First-principles data

stannite Cu₂HgSiTe₄ [I-42m], Cl incorporated on the Te sublattice (ClTe), 1 in 16 | hybrid DFT (HSE06) | calculated largest energy gap near the Fermi level: 0.461 eV | calculated HOMO-LUMO gap: 0.461 eV | total magnetic moment per cell: 1 μ_B | highest spin moment of any atom: 0.213 μ_B
(110) V₅RhPt₄ surface [P4/mmm], 7.6 Å film | DFT (PBEsol) | work function Φ: 4.87 eV
lithia (Li₂O) [P4₂/mnm], (001) slab, 9.2 Å film | DFT (LDA) (remark: doubtful: it includes the strain energy of another functional's geometry) | surface energy γ: 1.33 J m⁻²
In₄Sn₂GaBi [P-4m2] | DFT (PBEsol) (remark: doubtful: the cell and its end members may not have kept one structure) | formation energy referenced to the P4/mmm phases of In₆GaBi and Sn₆GaBi: 6.096 meV atom⁻¹
NaMg₂AlSe₄ [I-42m] | r2SCAN+rVV10 (remark: doubtful: it includes the strain energy of another functional's geometry) | formation energy from the elements: -1.32 eV per atom
(11-20) Ta₃C₂ surface [R-3m], 7.8 Å film | PET-OMat-S (machine-learned potential) | surface energy γ: 3.20 J m⁻²
TiTaB₃ [Cmcm], neutral B vacancy (VB) (site 3 of 3), 50-atom cell | hybrid DFT (HSE06) | N(E) within ~0.4 eV of E_F: 0.146 states/eV per atom
MnPd₅Ni₆ [Pmm2] | DFT (PBEsol) (remark: doubtful) | N(E) within ~0.4 eV of E_F: 1.504 states/eV per atom | spin polarisation of the electronic states near the Fermi level: -39.41 %
HfZrTaWSi₂ [Pmn2₁] | BLYP (remark: doubtful: it includes the strain energy of another functional's geometry) | formation energy from the elements: -0.53 eV per atom
YBiO2F2 [P-4m2], neutral F vacancy, 24-atom cell | DFT (LDA) (remark: doubtful: the moment doesn't fit the electron count, so bands are partly filled on this k-mesh) | calculated largest energy gap near the Fermi level: 1.149 eV | calculated HOMO-LUMO gap: 0.000 eV
ordered In₀.₈Ga₀.₂Te [Immm] | MACE-MPA-0 (machine-learned potential) | formation energy from the elements: -0.30 eV per atom
(110) Pd₄AuSn surface [C2/m], 10.7 Å film | DFT (PBEsol) | N(E) within ~0.2 eV of E_F: 0.463 states/eV per atom
ScHfZn2 [Fm-3m], (110) surface, 9.3 Å film | hybrid DFT (HSE06) | work function Φ: 4.05 eV
majindeite (Mg₂Mo₃O₈), Sc incorporated on the Mo sublattice (ScMo), 1 in 6 | DFT (PBEsol) (remark: doubtful: this method may have relaxed the cell to another structure than the given one) | unit-cell edge length a: 5.886 Å | c: 10.05 Å | average nearest-neighbor distance at the 6-coordinate dopant site: 2.071 Å | atomic volume change ΔΩ/Ω_0: 0.676 %
Mg₆ZnIn₂ [P-62m] | DFT (LDA) | volume per atom: 20.5 Å³/atom
(110) CaCl2-type platinum(IV) oxide surface, 12.7 Å film | SevenNet-l3i5 (machine-learned potential) | surface energy γ: 1.02 J m⁻²
gold (Au), Ge at a substitutional site (GeAu), 1 in 27 | OFR2 (remark: doubtful) | N(E) within ~0.4 eV of E_F: 0.278 states/eV per atom
NaBa₂Ta₃O₉ [P-3m1], neutral native Ba interstitial (Baᵢ), 30-atom cell | hybrid DFT (HSE06) | N(E) within ~0.4 eV of E_F: 0.178 states/eV per atom
rhombohedral Bi₃Se₄ [#166], Al substitutional on Bi (site 2 of 2), on 1 of 12 sublattice sites | rev-vdW-DF2 | substitution energy E_sub: -0.41 eV
CaPtPdAl₂ [P4/nmm], neutral Ca vacancy (VCa), 40-atom cell, from the pure elements | optB86b-vdW (remark: doubtful: it includes the strain energy of another functional's geometry) | E_form: 3.25 eV
C54 TiSi2 [Fddd], Be substituting for Si, 1 in 24 | DFT (PBEsol) | N(E) within ~0.4 eV of E_F: 0.415 states/eV per atom
MgAc2O4 [I4/mmm], (100) surface, 5.9 Å film | r2SCAN+D4 | ionization potential (IP): 3.42 eV
FeIn₂O₄ [I4₁/amd], neutral In on the Fe site (InFe), 28-atom cell | DFT (r2SCAN) | spin polarisation of the electronic states near the Fermi level: -69.92 % | total magnetic moment per cell: 11.95 μ_B | highest spin moment of any atom: 3.460 μ_B
V5MoMn4 [P4/mmm], (110) surface, 8.1 Å film | hybrid DFT (HSE06) | N(E) within ~0.2 eV of E_F: 0.517 states/eV per atom